First-principles data

hydroxylated m-ZrO$_2$(-111) slab with 4.5 bridge-bonded OH per nm² of surface, surface Zr atom (bonded to 6 O, and to F of the adsorbate; 1.5 Å below the adsorbate-free surface's top heavy atom; one of 2 alike) beside reacted ClF3 (split into ClF (on O) and 2 × F (on Zr)), coverage 0.75 per nm²
functional: r2SCAN on r2SCAN+rVV10 geometries
remark: other products may be lower
Bader charge of Zr (ground state): 2.69 e
Bader charge of Zr (with the core hole, counting its charge): 2.76 e
range of the initial-state Zr 3d5/2 shifts over the like atoms (highest less lowest): 0.13 eV

non-crystalline In–Ga–Zn oxide with [In]:[Ga]:[Zn] = 5:1:6, O atom (bonded to 2 In and 2 Zn; 3.42 Å from the defect) at an O vacancy holding one H (charge -1; as H on metal; the missing O was bonded to 1 In, 1 Ga and 2 Zn; nearest metals Zn at 1.9 Å, Ga at 1.9 Å, In at 2.2 Å, Zn at 2.3 Å and Zn at 3.4 Å)
functional: r²SCAN
remark: not checked against measurements; a learned potential made the glass; it may ionize in a larger cell; metals trap two of the electrons, and in HSE06 such forms are almost never as stable as charge +1; without the cell's charged background, about 0.2 eV higher per unit of positive charge; with the core hole its sign may differ
initial-state O 1s binding-energy shift (relative to its element's mean in the defect-free film): 0.06 eV
initial-state O 1s binding-energy shift (relative to the same atom without the defect): 0.11 eV

Ti adatom defect in free-standing monolayer MoTe$_2$ (2H phase)
functional: rev-vdW-DF2
remark: the same atoms are lower as another defect; not checked against measurements
binding energy of the free neutral atom to the sheet (positive if bound): 2.06 eV

bare Mo(110), bis(tert-butylimido)bis(dimethylamido)molybdenum adsorbed on a full inhibitor layer of trimethoxy(propyl)silane (bound by Si(nPr)(OMe)3 → SiC5H13O2* + CH2O* + ½ H2; 2.0 per nm²), less one molecule per cell,, 1.54 nm² cell
functional: transition-state theory on rev-vdW-DF2//r2SCAN+rVV10
remark: not checked against measurements; it binds more strongly between the inhibitors; rates may be too high at low temperature; with estimated vibrations
Arrhenius activation energy of molecular desorption (250 °C): 0.94 eV
log10 of the rate constant of molecular desorption in s⁻¹ (150 °C): 8.5
log10 of the rate constant of molecular desorption in s⁻¹ (250 °C): 10.7
log10 of the rate constant of molecular desorption in s⁻¹ (350 °C): 12.1